Computed values

When interstitial Ar in zinc-blende GaP (F-43m) is calculated with HSE, the shortest Ar–Ga separation, defect charge +2 is 2.43 Å and the shortest Ar–Ga separation, defect charge 0 is 2.53 Å.